Calculated properties

r²SCAN ΔSCF on r²SCAN+rVV10 geometries predicts that a Ta atom (in Cl3Ta; bonded to 3 Cl, and to 2 O of the surface) of the adsorbed product of the step O-H* + O-TaCl4* → (O)2TaCl3* + HCl (earlier: TaCl5 binds at O-H and loses Cl as HCl) on amorphous SiO2 bearing 4.1 OH groups per square nanometer (θ = 0.69 nm⁻²) (remark: not checked against measurements; one small patch, and a learned potential made the glass; the surface is metastable, as it has a lower form; the product may have lower forms; less sure for a transition metal in a compound) has a Ta 4f7/2 binding energy shift relative to Ta bonded to 5 Cl in gas-phase TaCl5 of -0.60 eV, an initial-state contribution to the Ta 4f7/2 core-level shift relative to Ta bonded to 5 Cl in gas-phase TaCl5 of -0.14 eV and a screening contribution to the Ta 4f7/2 binding energy shift with respect to Ta bound to 5 Cl atoms in gaseous TaCl5 of -0.46 eV.
HSE06 gives a F interstitial defect adjacent to a F interstitial defect (F_i–F_i) in indium gallium zinc oxide (InGaZnO4) (P2/m, No. 10) (Ga and Zn ordered in rows, charge -1, spin 1/2, about Cs symmetry, nucleus: Zn with 6 O at 2.00 to 2.29 Å, 2.24 Å from the atom with the most spin) (remark: this charge is never the stable one; the sign means little, as η is near 1) a ⁶⁷Zn quadrupolar coupling constant CQ of -7.52 MHz and a quadrupole asymmetry parameter of 0.93.
LDA on r²SCAN+rVV10 geometries gives a free-standing (101) film of 8 cation layers cut from polar orthorhombic (Pca21) HfO2 (polar axis c, in-plane lattice relaxed, with areas as cut, bare, faces named by its polarization as cut) (remark: not checked against measurements) an E_rel of the parent crystal (reference: bulk monoclinic P21/c) of 48.6 meV per cation.
r²SCAN gives interstitial Fe at the 90° Shockley partial in Si (Fd-3m) (Burgers vector 1/6⟨112⟩, line along ⟨110⟩, glide plane (111), core structure: glide set, with the single-period reconstruction, one defect per 15.4 Å of line) a shortest interatomic distance to Fe at the core in charge state +1 of 2.37 Å, a Löwdin atomic charge of Fe at the dislocation core (defect charge state +1) of 0.78 e, a Hirshfeld magnetic moment of Fe at the dislocation core in charge state +1 of 2.56 μ_B, a distance r from the core center, most stable site, charge state +1 of 0.9 Å and a ΔV/V (Voronoi) of its most favorable site in the clean core (q = +1) of 1.8 %.